{"compound": "trigonal scandium zirconium nitride (Sc₂Zr₃N₄)", "space_group": "P3̄m1", "method": "DFT (PBEsol)", "ρ [g/cm3]": 6.03, "formation energy ΔEcp relative to the most competing phases [meV/atom]": 40, "DOS at EF [per eV per atom]": 0.35}